Simulation summary

HISS gives substitutional scandium in diamond cubic silicon (total magnetic moment 1 μB for q = 0 and 0 μB for q = -1) (remark: from an extrapolated curve; such barriers missed their lab check, and real ones can be far lower) an E_b,p (classical, CC diagram, q = -1 before capture) of 0.06 eV.
harmonic transition-state theory on optB88-vdW//rev-vdW-DF2 gives the elementary step AlBrCl* → AlBr* + Cl* on the Al-terminated (110) surface of γ-TiAl (remark: the same calculation in rev-vdW-DF2 missed its lab check on barriers) a lg(k_fwd/s⁻¹) at 200 °C of 9.2, a lg(k_fwd/s⁻¹) at 300 °C of 9.8, a lg(k_fwd/s⁻¹) at 400 °C of 10.2 and a log10 of the site-normalized backward rate constant in s⁻¹ at unit coverages, 300 °C of 11.8.
r2SCAN with a full core hole predicts that an O atom (neighbours Ga at 1.86 Å (which has 4 O), Ga at 1.88 Å (4 O), Ga at 1.89 Å (4 O)) in amorphous In-Ga-Zn oxide (In:Ga:Zn = 1:3:2) (defect-free, quenched sample 4, 1 eV broadening, energy scale calibrated to ZnO's measured peak) (remark: such values missed their lab check; a learned potential made the glass) has an oxygen K-edge XAS onset (0.25 Mb cross-section threshold) of 533.34 eV, a centroid energy of the O K-edge absorption spectrum between 528 and 548 eV of 538.76 eV, an O K-edge NEXAFS peak position (1st of 2) of 535.4 eV and an energy position of oxygen K-edge XANES peak 2 of 2 of 537.8 eV.
transition-state theory on RPBE with r2SCAN+rVV10's prefactor gives an individual F atom on the (100) surface of Cu (remark: the same calculation in r2SCAN+rVV10 missed its lab check on barriers; only a scale, as the barrier is under 3 kT) a jump rate per path along the easiest diffusion direction at 100 °C of 1.4e+11 s⁻¹, a jump rate per path along the easiest diffusion direction at 250 °C of 3.1e+11 s⁻¹ and a jump rate per path along the easiest diffusion direction at 400 °C of 4.9e+11 s⁻¹.
HSE06 on r2SCAN geometries gives an O atom (bonded to 1 Ga and 3 Zn; 3.51 Å from the defect) at interstitial H (charge +1; as a hydroxyl; nearest metals Ga at 2.3 Å, Zn at 2.3 Å, Ga at 2.4 Å, Ga at 2.6 Å and Zn at 2.8 Å) in amorphous Ga-Zn oxide (Ga:Zn = 1:1) (remark: such values missed their lab check; a learned potential made the glass) a NQCC C_Q for ¹⁷O of 3.06 MHz.
DFT (r2SCAN) gives F migration by the interstitial mechanism in Mo3Si in Pm-3n (remark: not checked against measurements) an activation barrier for 3D migration neglecting zero-point vibrational energy of 0.38 eV and a zero-point-corrected energy barrier to three-dimensional migration of 0.36 eV.
PBEsol on r2SCAN geometries predicts that slip by 1/6[11-2] on (111) in AlSb in F-43m (in the glide set, with 10×10²⁰ free holes per cm³) (remark: not checked against measurements) has an unstable stacking energy, atoms relaxed only perpendicular to the fault plane of 824 mJ/m² and a γ-surface energy at the full slip vector, atoms relaxed only perpendicular to the slip plane of 17.0 mJ/m².
optB88-vdW//r2SCAN+rVV10 gives the reaction [C2H6N]* + AlMe3 → Me* + [C2H6N]AlMe2 (AlMe3 = trimethylaluminium) at a full inhibitor layer of bis(dimethylamino)dimethylsilane (bound by SiMe2(NMe2)2 → SiC4H12N* + C2H6N*; 1.3 per nm²) on bare W(110) (1.48 nm² cell) (remark: not checked against measurements) a reaction energy to the fully separated products, referenced to the separated reactants of 0.20 eV.
r2SCAN+rVV10 predicts that tetrakis(ethylmethylamido)hafnium adsorbed on amorphous HfO2 with 6.7 OH per nm² (1.19 nm² cell) (remark: a lower, reacted state exists; crowded by its periodic images; includes a rearrangement of the surface; one patch of a glass that a learned potential made) has a minimum Hf(molecule)–O(surface) distance of 2.15 Å, a minimum N(molecule)–Hf(surface) distance of 2.41 Å, a minimum N(molecule)–H(surface) distance of 1.90 Å, a maximum Hf-N bond elongation upon adsorption of 13 % and a net Bader charge of the adsorbed molecule of 0.06 e.
r2SCAN+rVV10 gives wurtzite GaN containing 33.3 at.% yttrium relative to total cations (zero stress, single Ga₃₂Y₁₆N₄₈ SQS, lowest-energy unconstrained switching path found, 48 f.u. reversed) a transition-state cell volume normalized per cation site of 27.02 Å³, a c/a ratio at the transition state of 1.604 and a theoretical E_g (at the transition state) of 1.9 eV.
DFT (r2SCAN) predicts that O on N's site in a stack of monoclinic HfO2(010) between TiN(001) electrodes with 3.7 more O per nm² (6-fold Ti-coordinated site in the electrode, 4.2 Å from interface 1, 9.4×10¹³ cm⁻²) (remark: one site in one model; not checked against measurements) has a defect formation energy, E_F set by the metal electrode, μ from the total energies of the O₂ and N₂ molecules of -1.64 eV.
transition-state theory on ωB97M(2)//PBE0-D3(BJ) gives the gas-phase reaction GaMe2(NEtMe) → GaHMe2 + MeN=CHMe (remark: not checked against measurements) a log10 of the high-pressure-limit rate constant in s⁻¹ at 200 °C of -4.5, a log10 of the high-pressure-limit rate constant in s⁻¹ at 300 °C of -1.4 and a log10 of the high-pressure-limit rate constant in s⁻¹ at 400 °C of 0.8.
r2SCAN+rVV10 gives the reaction O-H* + MoO2(acac)2 → O-MoO2(acac)* + Hacac (MoO2(acac)2 = bis(acetylacetonato)dioxomolybdenum) on amorphous MoO₃ with 4.1 × 10¹⁴ OH/cm² (model of Mo native oxide) (1.46 nm² supercell) (remark: this method missed its lab check on barriers; from a constrained structure, not a true saddle; one patch of a glass that a learned potential made) an activation energy from the adsorbed state of 1.86 eV and a transition-state energy referenced to the reactants at infinite separation of 0.11 eV.
DFT (r2SCAN) gives the polar Pca2₁ phase of Hf₀.₅Zr₀.₅O₂ with 12.5 cat.% Al and 12.5 cat.% Ta (stress-free cell, one SQS of composition Hf₁₂Zr₁₂Al₄Ta₄O₆₄, uniform +P to -P reversal, polar ↔ spacer layers) (remark: the same calculation in r2SCAN+rVV10 missed its lab check; real films switch at far lower fields) an intrinsic coercive field from the maximum slope of the switching path, forward of 8.8 MV/cm and an intrinsic coercive field from the maximum slope of the switching path, backward of 5.0 MV/cm.
r2SCAN+rVV10//rev-vdW-DF2 predicts that CH₂NH₂* → CH₂* + NH₂* on Al/Ni-terminated NiAl(110) (remark: not checked against measurements) has a reaction energy with each species adsorbed separately of 0.11 eV.
r2SCAN-D4//ωB97X-D3(BJ) predicts that the gas-phase dissociative ionization e⁻ + MoO2Cl(OEt) → MoO2Cl⁺ + OEt + 2 e⁻ (remark: not checked against measurements; a structure keeps a stray imaginary mode) has a minimum energy thermochemically required for the reaction at 0 K of 13.41 eV.